Simulation summary

Calculations on the (013) face of orthorhombic SmCoGe2 in Immm, No. 71 (non-spin-polarized) with r2SCAN meta-GGA yield a vacuum work function of 3.51 eV.